When Bi₄InSe₇ (P-3m1) ((0001) biaxial strain, ε = +1%) is calculated with r2SCAN+rVV10, the total energy per atom referenced to zero strain is 1.020 meV atom⁻¹ and the average in-plane normal stress (+ tensile, − compressive) is 0.643 GPa.
We ran GGA-PBEsol on BaSi2 (P4332) (-0.75% biaxial strain in the (001) plane) and found that its total energy per atom referenced to zero strain is 0.850 meV atom⁻¹ and its average in-plane normal stress (+ tensile, − compressive) is -0.694 GPa.
When inverse spinel dimagnesium titanate (Imma) ((001) biaxial strain, ε = +1.5%) is calculated with rigid-ion Morse (force field), the total energy per atom referenced to zero strain is 2.896 meV atom⁻¹ and the average in-plane normal stress (+ tensile, − compressive) is 2.764 GPa.
We ran PET-OMat-S (machine-learned potential) on Zn2In2As2SeS (Pm) (+2.25% shear strain between [100] and [010]) and found that its total energy per atom referenced to zero strain is 0.673 meV atom⁻¹ and its stress in shear is 0.357 GPa.
When GaHg₂AgTe₄ (I-42m) ((001) biaxial strain, ε = -0.75%) is calculated with r2SCAN meta-GGA, the total energy per atom referenced to zero strain is 0.494 meV atom⁻¹ and the average in-plane normal stress (+ tensile, − compressive) is -0.317 GPa.
When GaIn₄Au₃Ba₂ (P-4m2) (biaxially strained by -1.5% in the (100) plane, cell otherwise fixed) is calculated with r2SCAN meta-GGA (remark: doubtful), the total energy per atom referenced to zero strain is 5.690 meV atom⁻¹.
We ran SevenNet-0 (machine-learned potential) on BiTaLi₂O₆ (R3) (+1.5% [0001]/[11-20] shear strain) and found that its total energy per atom referenced to zero strain is 0.568 meV atom⁻¹ and its stress in shear is 1.057 GPa.
When MoNb₅ (P4/mmm) (+5.4% [001]/[110] shear strain) is calculated with MACE-MPA-0 (machine-learned potential), the total energy per atom referenced to zero strain is 0.174 meV atom⁻¹ and the stress in shear is 0.291 GPa.
When scheelite strontium tungsten oxide (uniaxially strained by -1.5% along [110]) is calculated with PET-OMat-S (machine-learned potential), the total energy per atom referenced to zero strain is 0.917 meV atom⁻¹ and the applied uniaxial stress (σ > 0 for tension) is -1.276 GPa.
We ran MACE-MPA-0 (machine-learned potential) on VCr₂CdO₆ (R3) (uniaxially strained by +2% along [11-20]) and found that its total energy per atom referenced to zero strain is 2.560 meV atom⁻¹ and its applied uniaxial stress (σ > 0 for tension) is 3.734 GPa.
When K2NiF4-type dicalcium germanate (uniaxially strained by +0.5% along [110]) is calculated with GGA-PBEsol, the total energy per atom referenced to zero strain is 0.189 meV atom⁻¹ and the applied uniaxial stress (σ > 0 for tension) is 1.041 GPa.
When BaZnCd6 (P4/mmm) (+1% biaxial strain in the (110) plane) is calculated with PET-MAD-S 1.6 (machine-learned potential), the total energy per atom referenced to zero strain is 0.989 meV atom⁻¹ and the average in-plane normal stress (+ tensile, − compressive) is 0.599 GPa.
When GeAsSe (Pnna) (uniaxially strained by +4.5% along [100]) is calculated with rev-vdW-DF2, the total energy per atom referenced to zero strain is 6.945 meV atom⁻¹ and the applied uniaxial stress (σ > 0 for tension) is 2.023 GPa.
We ran SevenNet-0 (machine-learned potential) on BiIn₅Ag₂Ni₂ (P3m1) ((0001) biaxial strain, ε = -3%) and found that its total energy per atom referenced to zero strain is 8.582 meV atom⁻¹ and its average in-plane normal stress (+ tensile, − compressive) is -2.145 GPa.
We ran MACE-MPA-0 (machine-learned potential) on AlScLu₂O₆ (C2/m) (uniaxially strained by +3% along [010]) and found that its total energy per atom referenced to zero strain is 7.248 meV atom⁻¹ and its applied uniaxial stress (σ > 0 for tension) is 6.859 GPa.
We ran PET-OMAD-S (machine-learned potential) on SrIr3Ga2 (P6/mmm) (+1.12% shear strain between [1-100] and [11-20]) and found that its total energy per atom referenced to zero strain is 0.509 meV atom⁻¹ and its stress in shear is 0.851 GPa.
We ran GGA-PBEsol on Al₂In₂PAs₃ (Cmm2) ((001) biaxial strain, ε = -3%) and found that its total energy per atom referenced to zero strain is 14.06 meV atom⁻¹ and its average in-plane normal stress (+ tensile, − compressive) is -3.090 GPa.
When C₂Cl₄N₃P (Cmcm) ((010) biaxial strain, ε = -0.75%) is calculated with PET-OMat-S+D3(BJ) (machine-learned potential), the total energy per atom referenced to zero strain is 0.132 meV atom⁻¹ and the average in-plane normal stress (+ tensile, − compressive) is -0.147 GPa.
We ran r2SCAN+rVV10 on ReSnNb₂Se₈ (Cm) (uniaxially strained by +1.5% along [010]) and found that its total energy per atom referenced to zero strain is 1.634 meV atom⁻¹ and its applied uniaxial stress (σ > 0 for tension) is 1.548 GPa.
When antiperovskite InTi₃N ((111) biaxial strain, ε = +2.4%) is calculated with r2SCAN meta-GGA, the total energy per atom referenced to zero strain is 7.342 meV atom⁻¹ and the average in-plane normal stress (+ tensile, − compressive) is 4.153 GPa.
When Al₃Mo₂ (I4/mmm) ((001) biaxial strain, ε = -2.4%) is calculated with HISS (remark: doubtful), the total energy per atom referenced to zero strain is 18.87 meV atom⁻¹.
We ran GGA-PBEsol on RuTiHf₂ (P4/mmm) ((001) biaxial strain, ε = +1.5%) (remark: doubtful) and found that its total energy per atom referenced to zero strain is 4.832 meV atom⁻¹.
When AlFeCu₂O₄ (P-3m1) ((10-10) biaxial strain, ε = +2%) is calculated with GGA-PBEsol (remark: doubtful), the total energy per atom referenced to zero strain is 8.836 meV atom⁻¹.
We ran GGA-PBEsol on Ba2ZrS2Te2 (I4/mmm) (+3% uniaxial strain along [001], other dimensions held) and found that its total energy per atom referenced to zero strain is 5.933 meV atom⁻¹ and its applied uniaxial stress (σ > 0 for tension) is 2.007 GPa.
We ran MACE-MPA-0 (machine-learned potential) on AlFe₄Si₃ (P4/mmm) ((100) biaxial strain, ε = -0.8%) and found that its total energy per atom referenced to zero strain is 2.296 meV atom⁻¹ and its average in-plane normal stress (+ tensile, − compressive) is -4.530 GPa.
When SnAg₂Cl₆ (R-3) (biaxially strained by -3% in the (0001) plane, cell otherwise fixed) is calculated with PET-OMAD-S+D3(BJ) (machine-learned potential), the total energy per atom referenced to zero strain is 9.260 meV atom⁻¹ and the average in-plane normal stress (+ tensile, − compressive) is -2.350 GPa.
When rock-salt yttrium(III) nitride ((110) biaxial strain, ε = +0.8%) is calculated with GGA-PBEsol, the total energy per atom referenced to zero strain is 2.161 meV atom⁻¹ and the average in-plane normal stress (+ tensile, − compressive) is 3.024 GPa.
We ran r2SCAN meta-GGA on stannite-type ZnCu₂GeTe₄ ((110) biaxial strain, ε = +0.5%) and found that its total energy per atom referenced to zero strain is 0.392 meV atom⁻¹ and its average in-plane normal stress (+ tensile, − compressive) is 0.500 GPa.
We ran r2SCAN meta-GGA on Sn₂HgZnCu₄Se₆Te₂ (Cm) (uniaxially strained by +3% along [010]) and found that its total energy per atom referenced to zero strain is 3.841 meV atom⁻¹ and its applied uniaxial stress (σ > 0 for tension) is 1.662 GPa.
We ran GGA-PBEsol on L12 NbRu3 (Pm-3m) (-2.4% uniaxial strain along [110]) (remark: doubtful) and found that its total energy per atom referenced to zero strain is 9.672 meV atom⁻¹.
When ZnAu₃Y₄ (P4/mmm) ((001) biaxial strain, ε = -2%) is calculated with r2SCAN+SOC (remark: doubtful), the total energy per atom referenced to zero strain is 7.405 meV atom⁻¹.
We ran MACE-MPA-0 (machine-learned potential) on Al₃Zr₂Hf₂ (P6/mmm) ((0001) biaxial strain, ε = -1%) and found that its total energy per atom referenced to zero strain is 2.598 meV atom⁻¹ and its average in-plane normal stress (+ tensile, − compressive) is -2.156 GPa.